Calculated properties

| formula | system | method | remark | result |
|---|---|---|---|---|
| bare C54-TiSi2(001) | surface Ti atom (bonded to 8 Si, and to S of the adsorbate; level with the adsorbate-free surface's top heavy atom) beside intact adsorbed COS, coverage 0.64 per nm² | PBEsol ΔSCF on r2SCAN+rVV10 geometries | its lab check passed, but had no case like this; the thin slab distorts; the surface is metastable, as it has a lower form; partly dissociated, with a bond stretched by over 18%; its calibration, in a metal, may not carry over | core-level Ti 2p3/2 binding energy (from the Fermi level, calibrated to one measured line) 453.82 eV |
| pristine titanium (0001) substrate | surface Ti atom (bonded to 9 Ti, and to N and C of the adsorbate; 0.3 Å above the adsorbate-free surface's top heavy atom) beside reacted SiMe3(NMe2) (split into C5H14NSi (on Ti) and H (on Ti)), coverage 0.84 per nm² | r2SCAN ΔSCF on r2SCAN+rVV10 geometries | its lab check passed, but had no case like this; other products may be lower | core-level Ti 2p3/2 binding energy (from the Fermi level, calibrated to one measured line) 453.85 eV; core-level Ti 2p3/2 binding-energy shift (relative to the substrate's own line) 0.13 eV; initial-state part of the Ti 2p3/2 shift (relative to the substrate's own line) 0.27 eV; final-state (screening) part of the Ti 2p3/2 shift (relative to the substrate's own line) -0.14 eV |